Simulation summary

Within HSE, Mg6SeS5 (space group P-62m) is found to have a volume of 18 Å³ per atom. Within PET-OMAD-S (machine-learned potential), ordered AlP0.25As0.75 (space group Amm2) is found to have a lowest optical phonon at the zone centre (negative if imaginary) of 66.81 cm⁻¹, a mean lattice thermal conductivity at 300 K of 43.06 W/(m K) and a mean lattice thermal conductivity at 300 K with a single isotope of each element of 43.06 W/(m K). K2Li2PtO4 (space group C2/m) (uniaxially strained by -0.5% along [001]) was studied in DFT-LDA, where its computed band gap equals 1.2 eV. Within GGA-PBEsol, NaLi2O9 (space group Imm2) is found to have a formation energy of -0.7 eV per atom. Within r²SCAN+D3(BJ), PdTa2S4Se2 (space group C2/m) is found to have a formation energy of -1.0 eV per atom. Within Stillinger-Weber (force field), ordered HgS0.4Se0.6 (space group R3m) (remark: without LO-TO splitting) is found to have a highest zone-center phonon of 339 cm⁻¹. Within DFT-LDA, Pb3Bi2Se6 (space group R-3m) is found to have a formation energy of -0.5 eV per atom. HfAuZn (space group P-6m2) was studied in PET-OMat-S (machine-learned potential), where its formation energy equals -0.4 eV per atom. InBi (space group P4/nmm) (+2.4% biaxial strain in the (001) plane, other dimensions held) was studied in GGA-PBEsol, where its lowest optical phonon at the zone centre (negative if imaginary) equals 35.19 cm⁻¹. Within HSE06+D3(BJ), BiN2F5 (space group Immm) is found to have a computed smallest direct gap of 4.854 eV. CuInSn (space group R-3m) was studied in PET-OMat-S (machine-learned potential), where its volume equals 22 Å³ per atom. ordered Cs0.5Na0.5MgAs0.75P0.25 (space group I4mm) (8 GPa) was studied in r²SCAN (remark: without LO-TO splitting), where its highest zone-center phonon equals 398 cm⁻¹. ordered Ga0.4Al0.6P0.6Sb0.4 (space group R3m) (same cell size and shape as Ga2Al3P3As2) was studied in HSE, where its computed band gap equals 0.4 eV. Ni2AgGa (space group I4/mmm) was studied in r²SCAN, where its density equals 9.554 g/cm³, its mean distance to the nearest neighbour equals 2.575 Å, its lattice constant a equals 3.911 Å, its lattice constant c equals 6.705 Å and its mean distance from the Ni site to its 12 nearest neighbours equals 2.639 Å. AuGaSSe (space group R3m) (same cell size and shape as InGaSSe) was studied in rVV10 (remark: without LO-TO splitting), where its highest zone-center phonon equals 256 cm⁻¹. ZrCo2Al (space group I4/mmm) was studied in r²SCAN+rVV10, where its density of states within about 0.4 eV of the Fermi level equals 0.414 states/eV per atom, its spin polarisation near the Fermi level equals 63.34 % and its largest spin moment on one atom equals 0.789 μB.